compound	symmetry	functional	result
Y4CTe	C2/c	r2SCAN meta-GGA	average volume of yttrium atoms by Bader partitioning 23.9 Å^3; average volume of carbon atoms by Bader partitioning 21.6 Å^3; average volume of tellurium atoms by Bader partitioning 42.7 Å^3
cubic PdAgZnGa	F-43m	r2SCAN meta-GGA	intensity reflection coefficient at 450 nm 45 %; intensity reflection coefficient at 550 nm 43 %; intensity reflection coefficient at 633 nm 76 %; intensity reflection coefficient at 650 nm 80 %
cubic Laves phase NbCr2	-	r2SCAN meta-GGA	stiffness coefficient c11 311 GPa; stiffness coefficient c12 210 GPa; stiffness coefficient c44 73.9 GPa
Cu2BS3	Cmc21	r2SCAN meta-GGA	DOS at E_F 0.66 per eV per atom